Computed values

Within HSE06, the (110) facet of Hg<sub>2</sub>P<sub>3</sub>Cl (space group C2/c, monoclinic) (outermost layer P, subsurface Hg, from the bulk band edges) is found to have an electron affinity of 4.16 eV.
Within r2SCAN with HSE06 band edges, antisite Ge on the Mg sublattice in Mg<sub>2</sub>GeSiN<sub>4</sub> (space group Pmn2<sub>1</sub>, orthorhombic) (remark: further charges may be stable) is found to have a ZPL for capture of a valence-band hole (initial charge state 0) of 3.02 eV, a Franck–Condon relaxation energy on hole trapping by the 0 charge state of 0.96 eV, an avg. phonon energy (h⁺ capture at q = 0) of 62 meV, a lower bound to the Huang-Rhys S factor for hole capture at a centre in charge state 0 of 15.4, a classical barrier for nonradiative hole capture in charge state 0 of 1.12 eV and a photoluminescence peak energy for radiative recombination of a valence-band hole with the defect in charge state 0 of 2.07 eV.
Within HSE06, antisite S on the Bi sublattice in bismuth indium sulfide (BiIn<sub>3</sub>S<sub>4</sub>) (space group Cc, monoclinic) is found to have a transition level ε(1-/1+) measured from the VBM of 0.98 eV and a transition level ε(1-/1+) measured down from the CBM of 0.23 eV.
Within r2SCAN+U, the (001) facet of strontium cobalt ruthenium oxide (Sr<sub>3</sub>CoRuO<sub>6</sub>) (space group C2/c, monoclinic) (outermost layer O, subsurface SrCo, from the bulk band edges) is found to have an ionization potential (IP) of 3.26 eV.
A neutral In vacancy in Y5Rh2In4 (space group Pbam) (site 4h at 0.21 0.57 0.5, In-rich) was studied in r2SCAN, where its unrelaxed formation energy E<sub>f</sub> equals 2.31 eV and its ΔM<sub>net</sub> equals 0.0 μ_B.
Mg on Sm's site in Li3SmSb2 (space group P-3m1) (in the growth that favours it most) was studied in r2SCAN with HSE06 band edges, where its E<sub>form</sub> at the VBM (q = 0) equals 0.66 eV and its E<sub>form</sub> at the VBM (q = -1) equals 0.67 eV.
Within r2SCAN, the (010) surface of Zn2BeO3 (space group Imm2) (ending in Zn over O, from the bulk band edges) is found to have an ionization potential (IP) of 6.06 eV.
Within HSE06, the (0001) facet of nickel iridium fluoride (NiIrF<sub>6</sub>) (space group P-31c, trigonal) (outermost layer Ni, subsurface 3 F, from the bulk band edges) is found to have an ionization potential (IP) of 10.55 eV.
Within r2SCAN+rVV10 with HSE06 band edges, S substituting for O in SrSeO<sub>3</sub> (space group P2<sub>1</sub>/c, monoclinic) (at (0.35, -0.06, 0.77), Wyckoff 4e, for the growth condition that minimizes the defect's E<sub>f</sub>) (remark: further charges may be stable) is found to have a midgap formation energy of 3.33 eV.
Within HSE06, a vacancy of Ca next to interstitial H in CaF2 (space group Fm-3m) is found to have a metastable transition level ε(2-/1-) measured from the VBM of 8.30 eV and a metastable transition level ε(2-/1-) measured down from the CBM of 1.15 eV.
Ba2SrWO6 (space group C2/m) was studied in r2SCAN with HSE06 band edges (remark: only lower bounds), where its p-type Fermi-level pinning energy relative to the valence band maximum equals 1.80 eV and its n-type pinning energy below the conduction band minimum equals -0.17 eV.
Within r2SCAN, Ba/Pd site exchange in barium palladium sulfide (BaPd<sub>2</sub>S<sub>4</sub>) (space group P2<sub>1</sub>/m, monoclinic) (charge: 0) (remark: ends as another defect, in which an exchanged atom lies far from the site that it was given) is found to have a site-exchange energy for two neighboring atoms of 1.87 eV.
H at an interstitial site in stannite Cu<sub>2</sub>ZnSiS<sub>4</sub> was studied in r2SCAN with HSE06 band edges, where its ZPL for capture of a valence-band hole (initial charge state 0) equals 1.53 eV and its Franck–Condon relaxation energy on hole trapping by the 0 charge state equals 1.27 eV.
The (221) facet of titanium niobium nitride (TiNb<sub>3</sub>N<sub>4</sub>) (space group Pm-3m, cubic) (outermost layer Nb<sub>2</sub>N<sub>2</sub>, subsurface TiNbN<sub>2</sub> and, on the other side, outermost layer TiNbN<sub>2</sub>, subsurface Nb<sub>2</sub>N<sub>2</sub>) was studied in r2SCAN, where its mean surface energy γ equals 2.39 J m-2 and its average of the principal surface stresses (mean of both faces, tension positive) equals 0.2 N/m.
Within r2SCAN with HSE06 band edges, a vacant La site in fergusonite LaNbO<sub>4</sub> (space group C2/c, monoclinic) (Δμ at the growth limit of lowest defect ΔH<sub>f</sub>) is found to have a midgap formation energy of 1.91 eV.
A self-trapped hole in HfZrO4 (space group P-4m2) was studied in r2SCAN, where its energy gain of the trapped state over the delocalized state equals 0.71 eV, its trap level above the valence band edge equals 2.46 eV and its lattice distortion energy equals 1.75 eV.